Calculated properties

According to PET-OMAD-S (machine-learned potential), tetragonal PdAgSn4 [P4/mmm] has an elastic constant C44 of 5.96 GPa, a Poisson's ratio (Hill average) of 0.441, a longitudinal speed of sound in a polycrystal of 3.176 km/s, a transverse speed of sound in a polycrystal of 1.035 km/s and an elastic Debye temperature of 122.4 K.

At the PET-OMat-S (machine-learned potential) level, CrRu8 [I4/mmm] shows an elastic constant C44 of 201.8 GPa, a Poisson's ratio (Hill average) of 0.278, a longitudinal speed of sound in a polycrystal of 6.292 km/s, a transverse speed of sound in a polycrystal of 3.488 km/s and an elastic Debye temperature of 484.2 K.